formula	space group	case	method	remark	result
K₂TaSnO₆	Fm3̄m	neutral vacant K site, 30 atoms per supercell, pure elements as reference	DFT-HSE06	doubtful: it includes the strain energy of another functional's geometry	formation energy E_f 5.59 eV
AlInO3	C2/m	-	DFT-PBEsol	doubtful: the cell and its end members may not have kept one structure	ΔH_mix relative to In₂O₃ (C2/m) and Al₂O₃ (C2/m) -1.875 meV atom⁻¹
Mg2Hf2Ti	I4/mmm	-	DFT-r2SCAN	-	formation energy from the elements 0.02 eV atom⁻¹
pyrochlore Eu₂Hf₂O₇	-	-	DFT-PBEsol	-	density of states within about 0.4 eV of the Fermi energy 0.798 states/eV per atom; spin polarisation in the vicinity of the Fermi level 99.64 %; largest single-site spin moment (m_max) 6.077 μB
Zr2TiS4Se2	Cm	sheet, 2 layers	r2SCAN+D3(BJ)	doubtful	effective mass of electrons 0.55 m_0
ZrSbSe	Immm	-	TASK	-	density of states within about 0.2 eV of the Fermi energy 0.175 states/eV per atom
Sc₃AlO₆	C2/m	Zr-for-Sc substitution (5-fold site), sublattice concentration 1/12	PET-OMat-S (machine-learned potential)	-	substitution energy E_sub 0.59 eV
ZnCdSn₂O₆	R3	-	DFT-PBEsol	doubtful	static dielectric constant ε_0 15.9
Ga4Al2In2Te3SeS4	Cm	-	rev-vdW-DF2	-	effective mass of electrons 0.14 m_0
2H-WTe₂	P6₃/mmc	Se-for-W substitution, with 12.5% selenium	r2SCAN+rVV10	-	a-axis length 3.546 Å; lattice constant c 14.94 Å; ⟨d_NN⟩ (dopant site, 6-fold coordination) 2.951 Å; atomic volume change ΔΩ/Ω_0 6.069 %
Fe6Pt5Ni	Immm	(001) surface, 11.2 Å film	DFT-r2SCAN	-	total magnetic moment per atom 1.84 μB/atom
β-InSe	-	Ta-for-In substitution, sublattice concentration 1/16	HSE06+D3(BJ)	-	theoretical E_LUMO − E_HOMO 0.604 eV; M_tot per cell 2 μB; largest single-site spin moment (m_max) 1.086 μB